First-principles data

At the r2SCAN+rVV10 level, the reaction GaCl3(g) + H* → GaCl2* + HCl(g) (exchange with a surface group; the two bonds swap partners) at a surface Ge atom on H-covered Ge(110) (1.36 nm² cell) shows a TS distance between the Ga and Ge atoms that become bonded of 2.58 Å, a TS distance between the Cl and H atoms that become bonded of 1.60 Å, a d(Ge–H) at the TS (bond cleaved) of 1.99 Å, a d(Ga–Cl) at the TS (bond cleaved) of 2.39 Å and a lower bound on ν_imag at the transition state of 845 cm^-1.